| Compound | Symmetry | Case | Functional | Remark | Result |
|---|---|---|---|---|---|
| reaction Co(Me-amd)2* → Co(CH3NC(CH2)NCH3)(Me-amd)* + H* on Si-terminated CoSi2(111) precovered with 2.7 N(CH3)2 per nm² | - | 1.49 nm² cell, Me-amd: N,N'-dimethylacetamidinate | harmonic transition-state theory on RPBE//rev-vdW-DF2 | may be too fast, as any rise to the separated fragments isn't counted | log10 of the reactive uptake coefficient at 300 °C, excluding site blocking by the layer -25.8 |
| alpha-alumina | - | Mo(Al), charge 0, spin 3/2, about C3 symmetry, nucleus: Al with 6 O at 1.82 to 1.99 Å, 3.27 Å from the atom with the most spin, mean of 3 alike | r2SCAN on HSE06 geometries | the isotropic part lacks core polarization | a_iso(²⁷Al) 5.66 MHz; ²⁷Al anisotropic hyperfine constant b (A∥ = a + 2b) 0.67 MHz |
| O-vacancy defect with NH added, near the a-HfO₂/a-InGa₃Zn₂O₈ heterointerface | - | in the amorphous InGa₃Zn₂O₈, 0.7 Å away from interface 1 | r2SCAN | one site in one model; a nearby site is lower; a lower state of another sort isn't counted; a lower structure may be missing; the passivant doesn't stay bonded at the defect; the defect moves or rebonds away from this site; includes a wider rearrangement of the stack; not checked against measurements | binding energy relative to an isolated NH radical (positive if bound) with the Fermi level at the valence band maximum of amorphous InGa₃Zn₂O₈ 8.20 eV; E_bind relative to a free NH radical (EF = EV + Eg/2 in amorphous InGa₃Zn₂O₈, positive if exothermic) 4.78 eV |
| MoH2Cp2 adsorbed on Mo(111) | - | - | rev-vdW-DF2 | this method missed its lab check; an adsorbate's ring lies on the surface, and has nearly left its metal; some starts fell apart, so it may be short-lived | energy of adsorption (negative = exothermic) -5.24 eV; ΔEf (vs. Mo(s), CH₄(g), H₂(g)) 6.55 eV |
| a-InGaZnO₄ functionalized with OH at 6.9 groups/nm² | - | surface In atom (bonded to 4 O, and to O of the adsorbate; 0.7 Å below the adsorbate-free surface's top heavy atom) beside the adsorbed product of the step O-In(acac)2* + H2O → O-In(OH)(acac)* + Hacac (earlier: In(acac)3 binds at O-H and loses acac as Hacac), surface coverage 0.86 nm⁻² | r2SCAN ΔSCF on r2SCAN+rVV10 geometries | its lab check passed, but had no case like this; one small patch, and a learned potential made the glass; the surface is metastable, as it has a lower form; its calibration, in a metal, may not carry over; the product may have lower forms | In 3d5/2 BE (vs. E_vac of the adsorbate-free surface, one-point calibration to experiment) 449.02 eV |
| inward transport of atomic chlorine at the silicon-terminated (112) facet of WSi₂ in its tetragonal form | - | 1.2 Cl atoms/nm², from the most stable surface site to the most stable site 2.15–4.3 Å below the surface | rev-vdW-DF2 + harmonic transition-state theory | not checked against measurements; rough, as the saddle is mainly a motion of other atoms; the saddle leads to a state with a displaced host atom | log₁₀(k/s⁻¹) at 200 °C -89.9; log₁₀(k/s⁻¹) at 300 °C -72.2; log₁₀(k/s⁻¹) at 400 °C -59.7 |
| initially bare 4H-SiC(11-20), after adsorbing 0.9 HF per nm² | - | 1.07 nm² cell | r2SCAN+rVV10 | - | q_H from Bader charge analysis, averaged over added H with 1 C in the first coordination shell 0.05 e; mean H-C bond length for added H bonded to 1 C 1.098 angstrom |
| amorphous Ga-Zn oxide (Ga:Zn = 1:5) | - | O atom (bonded to 1 Ga and 3 Zn at 1.82 to 2.38 Å), defect-free, quenched sample 7 | LAK on r2SCAN geometries | such values missed their lab check; a learned potential made the glass | oxygen-17 quadrupolar coupling C_Q 3.60 MHz |
| individual Mg atom on the (111) surface of Cu | - | - | PBEsol | the same calculation in r2SCAN+rVV10 missed its lab check on barriers | hopping barrier along the easiest diffusion direction 0.023 eV |
| HfSi2 | Cmcm | free-standing 1.48 nm diameter [100] nanowire, 39 atoms per repeat, as Hf13Si26, 300 K, current along the wire | PBEsol on rescaled r2SCAN geometries | not checked against measurements; partly reconstructed from the ideal cut; very sensitive to the Fermi level | Sharvin conductance 3.82 G₀; ballistic conductance per unit area 0.174 ×10¹⁵ S/m²; ballistic conductance per unit area normalised by its bulk value 0.463; σ/σ_bulk in the constant relaxation time approximation with τ = τ_bulk 0.201 |
| silica | - | primary Si recoil, α-quartz type, 4-fold O coordination, 180 atoms per supercell, 0 K, knock-on about 3° off [101̄0], at 50° to the vector to a bonded atom, aimed 1.0 Å wide of the O atom 4.0 Å downrange | r2SCAN molecular dynamics | this method missed its lab check in oxides | Ed (any lasting lattice damage) 34.2 eV |
| substitutional H on an O site in amorphous indium silicon oxide (In/Si = 14/1) | - | - | DD-PBE0 | a learned potential made the glass; not checked against measurements | SD over sites of the vacancy-filling reaction energy per H atom, H₂ gas as source, charge +2 before and +1 after filling, EF = E_CBM 0.26 eV |
| BN | - | recoiling B atom, hexagonal BN structure, bonded to 3 N, 192-atom cell at 0 K, at r2SCAN+rVV10's lattice, kicked along [1 -0.49 -0.51 -0.02], 31° from pointing at a bonded neighbour, on a line that passes 0.1 Å from the B atom 2.5 Å ahead, one trajectory after a recoil of 67.5 eV | RPBE on r2SCAN geometries | not checked against measurements | stored defect energy after relaxation 13.79 eV |
| Si(111) slab bearing a single chemisorbed OH on every top-layer atom | - | band of the bend of OH bonded to Hf and Si (2 modes per cell) at the reacting site after the step O-H* + HfCl4 → O-HfCl3* + HCl, computational cell 1.2 nm² in area | r2SCAN+rVV10 | an idealized termination; the product may have lower forms | harmonic vibrational frequency of the band's lowest mode 1035 1/cm; highest harmonic normal-mode frequency within the band 1057 1/cm; harmonic vibrational frequency for an electric field normal to the surface 1057 1/cm; ω_harm (E ∥ surface) 1041 1/cm |
| amorphous Y2Si2O7 | - | reaction Y-O + NH3 → Y-NH2 + H-O of one molecule with one Y-O bond, at one 2.26 Å bond picked for a low transition state and for a low product, with the attacked Y bonded to 8 O, and the leaving O to 1 Si and 2 Y at angles of 98° and 141° to the bond | r2SCAN+rVV10 | a learned potential made the glass; other bonds change too | zero-point energy correction to the pre-reaction complex energy (relative to the free gas and the empty glass) 0.14 eV |
| beta-gallium oxide | C2/m | Zn(Ga), on Ga bonded to 4 O at 1.84 Å on average, magnetization 2 μB per cell at charge +1 and 1 μB per cell at charge 0, not the lowest-energy form at charge 0 | HSE06 | such energies were too low in their lab check | vertical emission energy for radiative electron capture at charge state +1 2.20 eV |
| CoCl2(10-14) with one added CoCl2 unit | - | reaction Co* + 2 Cl* + CH3OH(g) → CoCl(OCH3)(g) + HCl(g) at the added Co atom (originally bonded to 4 Cl), 1.49 nm² cell | RPBE//r2SCAN+rVV10 | r2SCAN+rVV10 missed its lab check on which materials etch; its electronic state is in doubt | overall reaction energy per atom removed 0.94 eV |
| wurtzite gallium nitride | - | Al(Ga)-Si(Ga) complex, charge +1, Cs symmetry, atom: the defect's Al, with 4 N as neighbours | r2SCAN | further local modes may be missing | Einstein frequency along the stiffest axis (all other atoms fixed) 477 1/cm; Einstein wavenumber along the intermediate principal axis (all other atoms fixed) 460 1/cm; Einstein wavenumber along the softest principal axis (all other atoms fixed) 432 1/cm |
| aminated monoclinic HfO2(001), with 3.8 bridging NH2 and 3.8 bridging OH per nm² | - | reaction N-H* + AlMe3 → N-AlMe2* + CH4 (first ligand exchange), simulation box cross-sectional area: 1.06 nm2 | HSE06-D3(BJ)//r2SCAN+rVV10 | - | calculated E_gap (thin slab, incl. surface states, before reaction) 5.33 eV; highest occupied orbital energy E_HOMO of the unreacted slab (vacuum level at zero) -6.71 eV; E_LUMO of the slab vs. vacuum (before the step) -1.38 eV; calculated thin-slab band gap including surface states at the transition state 4.39 eV; calculated band gap of the thin slab after the reaction step (surface states included, any gas-phase product removed) 4.63 eV; slab HOMO energy vs. vacuum after reaction (any gas-phase product removed) -6.62 eV |
| gaseous GaCl2(NiPr2)⁻ | - | doublet, anion of: dichloro(diisopropylamido)gallium | ωB97X-D3(BJ) | - | centre-to-ligand Ga–Cl distance 2.286 angstrom; Ga–N separation 1.904 angstrom; Cl-Ga-Cl bond angle 107 deg; θ_min(Cl–Ga–N) 105 deg; largest Cl–Ga–N bond angle 109 deg |
| V2N | P-31m | B trapped at a vacancy of N, the lowest of the inequivalent N sites, B next to 6 V, including the vacancy's formation, B taken from B2H6 with release of H2, removed N referred to the pure element | PBEsol on rescaled r2SCAN geometries | not checked against measurements | solution energy E_sol excluding zero-point energy 2.56 eV; zero-point-corrected dissolution energy (zero-point term from r²SCAN) 2.26 eV |
| AuAl | P2₁/m | N at a vacancy of Au near Au on Al's site, replacing one 2e Al atom whose nearest neighbor is Au at 2.59 Å, cell with β = 92° | RPBE + defect scattering theory | not checked against measurements; may depend on the cell's size; probably only metastable against splitting into two defects | average residual resistivity per at.% over crystal directions, dilute limit 31.5 μΩ cm per at.% |
| δ-Ni₂Si(100) slab in which one Si atom 3.1 Å below the Ni-terminated surface is replaced by Ir | - | axis convention b < a < c | rev-vdW-DF2 | this method missed its lab check on pure metals; a whole plane shifted sideways, so it may depend on the slab's size | energy change on moving the impurity to this site from an equivalent site 3.5 Å below the surface -0.09 eV |
| a-InGaZnO (In:Ga:Zn = 1:1:4) | - | Zn atom (neighbours O at 1.98, 1.98 and 1.99 Å; H at 1.59 Å; nearest metal Zn at 2.95 Å; 1.59 Å from the defect) at an O vacancy holding one H (charge -1; as H on metal; the missing O was bonded to 1 Ga and 2 Zn; nearest metals Zn at 1.4 Å, Ga at 1.8 Å, Zn at 2.0 Å, Zn at 3.4 Å and In at 3.6 Å) | r2SCAN | not checked against measurements; a learned potential made the glass; it may ionize in a larger cell; metals trap two of the electrons, and in HSE06 such forms are almost never as stable as charge +1; without the cell's charged background, about 0.2 eV higher per unit of positive charge; with the core hole its sign may differ | initial-state chemical shift of the Zn 1s binding energy from its mean in the defect-free film -0.04 eV; ΔEB(Zn 1s, initial state) with respect to the same site in the defect-free cell 0.39 eV |